First-principles data

ordered Sc0.5Ga0.5N (R-3m), neutral Ga-site vacancy, 28-atom cell, from the pure elements by MACE-MPA-0 (machine-learned potential) -> formation energy E_f 2.16 eV
Mg5NiO6 (C2/m), neutral interstitial H, 36-atom cell, from the pure elements by WC (remark: doubtful: it includes the strain energy of another functional's geometry) -> formation energy E_f 1.45 eV
AsMgPt (F-43m), neutral As on the Pt site, 48-atom cell, from the pure elements by HSE06 hybrid DFT (remark: doubtful: it includes the strain energy of another functional's geometry) -> formation energy E_f 1.04 eV
hexagonal Bi2Ge2Te5, neutral interstitial Li, 36-atom cell, from the pure elements by PET-OMat-S (machine-learned potential) (remark: doubtful: it includes the strain energy of another functional's geometry) -> formation energy E_f -1.14 eV
ZrSn3S7Se (P3m1), neutral Li interstitial, 36-atom cell, from the pure elements by PET-MAD-S 1.6+D3(BJ) (machine-learned potential) -> formation energy E_f -2.24 eV
Ga6AlAsSb6 (R3m), neutral O interstitial, 42-atom cell, from the pure elements by HSE06 hybrid DFT (remark: doubtful: it includes the strain energy of another functional's geometry) -> formation energy E_f -1.91 eV
AsIn2N (P1), neutral N-site vacancy (site 3 of 3), 24-atom cell, from the pure elements by PET-MAD-S 1.6 (machine-learned potential) -> formation energy E_f 0.67 eV
KS8V5 (C2/m), neutral S-site vacancy (site 1 of 4), 28-atom cell, from the pure elements by HSE06 hybrid DFT (remark: doubtful: it includes the strain energy of another functional's geometry) -> formation energy E_f 2.90 eV
ordered GeS0.375Se0.5Te0.125 (Cm), neutral S-site vacancy (site 1 of 3), 48-atom cell, from the pure elements by rev-vdW-DF2 (remark: doubtful: it includes the strain energy of another functional's geometry) -> formation energy E_f 2.33 eV
Zn2Si3O8 (C2/m), neutral O vacancy (next to 3 Si and 1 Zn), 39-atom cell, from the pure elements by GGA-PBEsol -> formation energy E_f 5.93 eV
CaCuS2ScTe (Cmcm), neutral Te on the Cu site, 36-atom cell, from the pure elements by r2SCAN+SOC (remark: doubtful: it includes the strain energy of another functional's geometry) -> formation energy E_f 3.95 eV
Ca3GeN3 (R-3), neutral Ca-site vacancy, 28-atom cell, from the pure elements by HSE06 hybrid DFT -> formation energy E_f 3.33 eV
Sc2Rh5CuB2 (P4/mbm), neutral Cu-on-Rh antisite (4-fold site), 40-atom cell, from the pure elements by GGA-PBEsol -> formation energy E_f 1.11 eV
MgO7Zn6 (R3), neutral interstitial H, 28-atom cell, from the pure elements by AM05 (remark: doubtful: it includes the strain energy of another functional's geometry) -> formation energy E_f 1.32 eV
Cu7In (Fm-3m), neutral Cu-site vacancy (next to 12 Cu), 32-atom cell, In-rich by HSE06 hybrid DFT (remark: doubtful: it includes the strain energy of another functional's geometry) -> formation energy E_f 1.04 eV
CsRbPdSe2 (Imm2), neutral Rb vacancy, 35-atom cell, from the pure elements by MACE-MPA-0 (machine-learned potential) -> formation energy E_f 1.53 eV
GaAl6As7 (I-4m2), neutral Al-on-As antisite (site 1 of 4), 28-atom cell, from the pure elements by DFT-LDA (remark: doubtful: it includes the strain energy of another functional's geometry) -> formation energy E_f 2.91 eV
Al6As3GaP4 (Imm2), neutral Ga on the P site (site 2 of 2), 28-atom cell, from the pure elements by GGA-PBEsol (remark: doubtful) -> formation energy E_f 3.39 eV
ordered Mg0.25Zn0.75S0.5Se0.5 (R3m), neutral S-site vacancy (next to 4 Zn), 32-atom cell, from the pure elements by SevenNet-l3i5+D3(BJ) (machine-learned potential) -> formation energy E_f 4.07 eV
Cr2SnTe4 (I41/amd), neutral Te on the Cr site, 28-atom cell, from the pure elements by r2SCAN meta-GGA -> formation energy E_f 1.80 eV
CoCu2Pt9 (P4/mmm), neutral Pt-site vacancy (site 4 of 4), 48-atom cell, from the pure elements by GGA-PBEsol -> formation energy E_f 1.68 eV
Nb2PtS8Ti (P3m1), neutral Pt on the S site (site 5 of 8), 36-atom cell, from the pure elements by r2SCAN+D3(BJ)-ATM+SOC (remark: doubtful: it includes the strain energy of another functional's geometry) -> formation energy E_f 2.45 eV
AuCu2Hf3Zn3 (P31m), neutral Hf on the Cu site, 27-atom cell, from the pure elements by PET-OMat-S (machine-learned potential) -> formation energy E_f 2.34 eV
CaCu2GaGe (Imm2), neutral Ge on the Cu site (5-fold site), 25-atom cell, from the pure elements by r2SCAN meta-GGA -> formation energy E_f -0.41 eV